Calculated properties

Formula & Space group & System & Method & Remark & Result \\
\hline
2×1-reconstructed Si(001) with unrebonded SB steps, otherwise H-terminated & - & reaction SnH4(g) → SnH3* + H* (dissociative adsorption) at two neighbouring atoms of a step's edge (bare Si and bare Si), 4.73 nm² surface cell & transition-state theory on rev-vdW-DF2//r²SCAN+rVV10 & r2SCAN+rVV10 missed its lab check on barriers; a barrierless path may exist; a spin crossing wasn't calculated; its electronic state is in doubt & log10 of the gas-surface reaction rate in s⁻¹ per free site at a reactant gas pressure of 1 Torr and 800 °C 4.4; log10 of the gas-surface reaction rate in s⁻¹ per free site at a reactant gas pressure of 1 Torr and 1000 °C 4.3 \\
substitutional nitrogen impurity (N_O) in amorphous In-Ga-Zn-O of composition In:Ga:Zn = 1:2:1 & - & at the oxygen site whose three bonds to gallium measured 1.82, 1.85 and 2.09 Å before defect formation & HSE06 (relaxed in HSE06) & a learned potential made the glass; not checked against measurements, and a related check on crystals missed; one site in one model & V_O filling energy per ½N2 (charge 0 vacant, -1 occupied, εF at the CBM, negative if energy is released) 0.14 eV; V_O filling energy per ½N2 (charge +2 vacant, -1 occupied, εF at the CBM, negative if energy is released) -1.08 eV \\
fourth intermediate in the aqueous cleavage of the Si-N bond of SiF3-NHSiH3 (a cluster model of silicon nitride) by NH2O⁻ & - & 3 further explicit waters, etchant at 1 mol/L, associative path; at this point: adduct & ωB97M-V/SMD//B3LYP-D4 & - & bond order (Wiberg) of the Si–N linkage to the departing fragment 0.58; IAO charge on the central Si atom 1.88 e; IAO charge on the leaving N -1.18 e \\
gas-phase dissociation SiH2(OEt) → SiH(OEt) + H & - & - & CCSD(T)//ωB97X-D3(BJ) & not checked against measurements & bond dissociation energy D_0 2.28 eV \\
the reaction MoCl5* → MoCl4* + Cl* on Mo(110) precovered with 5.3 H per nm² & - & 1.12 nm² cell & harmonic transition-state theory on optB88-vdW//rev-vdW-DF2 & the same calculation in rev-vdW-DF2 missed its lab check on clean surfaces' barriers; may be too fast, as any rise to the separated fragments isn't counted; further bonds break past the saddle & common logarithm of the reaction probability per surface collision from the gas phase at 300 °C, layer blocking not included 0.0 \\
TiSi(210) surface reaction SiH3CH3* → SiH2CH3* + H* (Si-terminated slab, cell edges b < c < a) & - & - & RPBE//rev-vdW-DF2 & not checked against measurements & energy of reaction with all species adsorbed separately -0.12 eV \\
gaseous GeH(OH)2 & - & name: hydridodihydroxogermanium & binary-encounter-Bethe (BEB) theory on Hartree-Fock orbitals with an ωB97M-V threshold & not checked against measurements & total electron-impact ionization cross section Q_ion(70 eV) 6.83 Å²; total electron-impact ionization cross section Q_ion(100 eV) 6.81 Å²; total electron-impact ionization cross section Q_ion(200 eV) 5.60 Å²; total electron-impact ionization cross section Q_ion(500 eV) 3.38 Å²; total electron-impact ionization cross section Q_ion(1000 eV) 2.07 Å² \\
amorphous phase of Si2N2O & - & reaction Si-O + H2O → Si-OH + H-O of one molecule with one Si-O bond, cleavage of one 1.67 Å bond chosen for a low-lying product, between an attacked Si bonded to 2 O and 2 N and a leaving O bridging 2 Si at an angle of 89° & r²SCAN on r²SCAN+rVV10 geometries & not checked against measurements; a learned potential made the glass & energy of the pre-reaction complex relative to the gas-phase molecule and the bare glass 0.30 eV \\
gaseous RhMeF2 & - & name: difluoro(methyl)rhodium & binary-encounter-Bethe (BEB) theory on Hartree-Fock orbitals with an ωB97M-V threshold & not checked against measurements; Hartree-Fock's electronic state may differ from DFT's & total electron-impact ionization cross section Q_ion(12 eV) 0.140 Å²; total electron-impact ionization cross section Q_ion(15 eV) 0.452 Å²; total electron-impact ionization cross section Q_ion(20 eV) 1.90 Å²; total electron-impact ionization cross section Q_ion(30 eV) 4.75 Å²; total electron-impact ionization cross section Q_ion(50 eV) 7.60 Å²; total electron-impact ionization cross section Q_ion(70 eV) 8.64 Å² \\
4H polytype of SiC (P6₃mc) in which arsenic occupies 1.56% of the silicon sites (7.6×10²⁰ dopants per cm³) & - & ordered array of neutral impurities on quasi-cubic (k) sites, 4 nearest-neighbor C, pure host's r2SCAN lattice, local symmetry 3m, spin-orbit coupling neglected & LAK on r²SCAN geometries & not checked against measurements; another form is close in energy, and other methods may prefer it & ΔEC on doping, lowest sublevel of the split edge -0.112 eV; unfolding weight of the lowest-energy CBM sublevel 25 %; ΔE of the second-lowest split CBM level (doped minus undoped) -0.045 eV; spectral weight of the first excited sublevel of the split conduction band minimum (CBM) 72 % \\
hydroxylated (0001) surface of α-Al2O3 at a bridging OH coverage of 15.3 nm⁻² & - & band of the torsion of OH bonded to Mo (mixed with the bend of OH bonded to two Al; one mode per cell) at the reacting site after the step O-MoF5* + H2O → O-MoF4(OH)* + HF (earlier: MoF6 binds at O-H and loses F as HF), cell area 1.4 nm² & rev-vdW-DF2 & not checked against measurements; the product may have lower forms; less sure, as it couples to atoms that were held & per-cell infrared absorption intensity for light polarized normal to the surface 2.1 km/mol \\
gaseous NiI & - & name: nickel monoiodide & CCSD(T)//ωB97X-D3(BJ) & not checked against measurements; a ground state's spin is unsure & adiabatic electron affinity 1.36 eV \\
gas-phase ion-pair dissociation e⁻ + SeO2F2 → SeOF2⁺ + O⁻ + e⁻ & - & - & r²SCAN-D4//ωB97X-D3(BJ) & not checked against measurements & Eth (thermochemical, 0 K) 12.52 eV \\
short-circuited MoN(0001)/HfO2(001)/MoN(0001) capacitor with a polar Pca2_1 film and Mo-terminated electrodes & - & 8 cation planes thick, NiAs-type MoN strained to fit the film, abrupt single-domain model, polarization counted from cubic fluorite, at the interface that the polarization points away from & r²SCAN+rVV10 & not checked against measurements; the electrode is strained by up to 5.7% & interplanar distance from the film's interfacial cation layer to the nearest electrode plane 2.72 Å; first-layer buckling of the electrode 0.26 Å; areal Bader charge density of the nearer half of the electrode 3.61 e/nm²; mean Bader charge on the outermost oxygen atoms of the film -1.25 e; height of the film's outermost O atom relative to its last cation plane 1.75 Å \\
the aqueous cleavage of the Si-Si bond of Si(SiH3)F2-SiH3 (a cluster model of silicon) by water & - & 3 further explicit waters, in pure water, associative path & DLPNO-CCSD(T)/CBS//B3LYP-D4 plus ωB97M-V/SMD solvation & this method missed its lab check; the change with temperature is unreliable & lg(k/s⁻¹) per bond from Eyring theory in pure H2O at 80 °C -2.8; lg(k/s⁻¹) per bond from Eyring theory in pure H2O at 160 °C -1.5 \\
adsorbed SiClI3 on Si-terminated Mo5Si3(110) & - & - & rev-vdW-DF2 & this method missed its lab check on binding energies; some starts fell apart, so it may be short-lived & adsorption Gibbs free energy ΔG_ads(T, p) at T = 200 °C and p = 10 Pa, harmonic approximation -1.12 eV; adsorption Gibbs free energy ΔG_ads(T, p) at T = 300 °C and p = 10 Pa, harmonic approximation -0.84 eV; adsorption Gibbs free energy ΔG_ads(T, p) at T = 400 °C and p = 10 Pa, harmonic approximation -0.57 eV \\
wurtzite Al0.67Sc0.33N with Ga on 16.7% of the cation sites & - & (0001) film at 0% biaxial strain, one quasi-random Al24Sc16Ga8N48 cell & r²SCAN+rVV10 & not checked against measurements & open-circuit LA velocity along c, vL^D 8.29 km/s \\
gaseous Mg(CF3)2 & - & name: bis(trifluoromethyl)magnesium & ωB97X-D3(BJ) & - & charge on the Mg atom from Hirshfeld population analysis (HPA) 0.78 e; Hirshfeld charge on each trifluoromethyl ligand -0.39 e \\
zinc blende GeSi & F-43m, cubic & chromium-on-silicon substitution, chemically ordered model, uncharged defect, 2 unpaired e⁻ & DFT (PBEsol) & from a small supercell, whose images affect the defect strongly & chromium–germanium distance for the 4 closest germanium neighbors 2.41 Å; spring constant along the Cr–Ge axis for each of the 4 nearest Ge atoms 7.3 eV/Å² \\
isolated H⁰–Mo⁰ atom pair & - & lowest-energy spin-unrestricted solution found & scalar-relativistic r²SCAN & - & expectation value of S² at a separation of 0.05 Å 8.76; expectation value of S² at a separation of 0.07 Å 8.76; expectation value of S² at a separation of 0.1 Å 8.75; expectation value of S² at a separation of 0.125 Å 8.75; expectation value of S² at a separation of 0.15 Å 8.75; expectation value of S² at a separation of 0.2 Å 8.75 \\
SiC & P63mc, hexagonal & polytype 4H, tensile axis [10-11], other σij = 0 & r2SCAN meta-GGA & - & strain energy at 15% tensile strain 271.1 meV/atom; strain energy at 17.5% tensile strain 350.8 meV/atom; strain energy at 19.1% tensile strain 404.1 meV/atom; strain energy at 20% tensile strain 433.0 meV/atom \\
an isolated pair of neutral Si and Pt atoms & - & lowest electronic state found, relative to the separate atoms & scalar-relativistic MP2 & not checked against measurements; lacks spin-orbit coupling, which matters here & pair potential V(r) at r = 0.9 Å 195.8 eV; pair potential V(r) at r = 1 Å 120.8 eV; pair potential V(r) at r = 1.1 Å 73.64 eV; pair potential V(r) at r = 1.2 Å 43.91 eV; pair potential V(r) at r = 1.3 Å 24.89 eV; pair potential V(r) at r = 1.4 Å 12.76 eV \\
freestanding (110)-oriented film of TiO2 in the α-PbO2 structure (Pbcn, 4 cation layers thick) & - & orientation given in the axes of a 4.5 × 5.5 × 4.9 Å cell, both faces clean & r²SCAN+rVV10 & not checked against measurements; the k-mesh can miss a band edge & electron affinity from the bulk CBM, averaged over both surfaces 4.44 eV \\
aqueous cleavage of the Hf-N bond of Hf(NH2)3-NHHf(NH2)3 (a cluster model of a nitrogen-rich nitride of Hf) by HF & - & with 3 extra explicit water molecules and 1 M etchant, route where the new group first attaches to the metal & ωB97M-V/SMD//B3LYP-D4 & this method missed its lab check; includes the metal's uptake of water; the metal may hold too few waters; forms with a further bridge, which can be much lower, were left out & G(reactant complex) − G(separated reactants) at 25 °C -368.0 kJ/mol; Gibbs free energy of the first transition state (Hf-F bond formation) relative to the separated reactants at 25 °C -363.1 kJ/mol; intermediate free energy referenced to the free reactants (bond not yet broken, entering group other than water bonded to the metal, 25 °C) -442.9 kJ/mol; Gibbs free energy of TS2 (Hf–N bond cleavage) relative to the separated reactants at 25 °C -395.0 kJ/mol; Gibbs free energy of the product complex relative to the separated reactants at 25 °C -400.8 kJ/mol \\